DFT results

With r²SCAN+rVV10 with HSE06 band edges, we obtain for a Si_Ga center in Ga₂Ag₂Te₃Se (No. 5) (remark: further charges may be stable) a (+/-) charge transition level above the VBM of 1.16 eV and a (+/-) charge transition level below the CBM of 0.10 eV.

Calculations on the (001) surface of BaTeSe3 (Pnma) (ending in Se over Ba, from the bulk band edges) with r²SCAN+rVV10 yield an IP of 4.82 eV.

Calculations on CrSeI (No. 63) with r²SCAN+rVV10 yield an ionization potential of the 2D sheet of 5.88 eV, an electron affinity EEA of the free-standing monolayer of 5.33 eV, a net magnetic moment of the monolayer of 3 μB per formula unit, a layer height h from lowest to highest nucleus of 6.05 Å, a monolayer strain on release from the crystal of 0.0 % and a bulk interlayer spacing of 9.39 Å.

With r²SCAN+rVV10 with HSE06 band edges, we obtain for DyNaSe₂ (No. 166) a p-type doping limit above the VBM of 0.21 eV and an n-type pinning energy below the conduction band minimum of -0.49 eV.

With r²SCAN with HSE06 band edges, we obtain for a Fe_Sc center in strontium scandate (No. 62) (Wyckoff site 4c, atomic coordinates 0.07, 0.25, 0.39) (remark: further charges may be stable) a free-to-bound emission linewidth at 300 K (hole capture in charge state -1) of 0.63 eV.

Calculations on the N_O–V_O center in zincite (zinc(II) oxide) with r²SCAN yield a metastable (+/0) charge transition level above the VBM of 1.35 eV and a metastable acceptor ionization energy (0/-) of 0.95 eV.

With r²SCAN, we obtain for the (221̄) surface plane of potassium holmium tungstate (No. 15) (top layer O, then KWO) an out-of-plane displacement of outer oxygen atoms (positive away from the slab centre) of -0.16 Å.

Calculations on the (1110) surface plane of Cd₂Hg₂MgSe₅ (No. 119) (top layer Cd2Hg2MgSe5, then Cd2Hg2MgSe5, from the bulk band edges) with HSE yield a CBM depth below vacuum of 5.04 eV.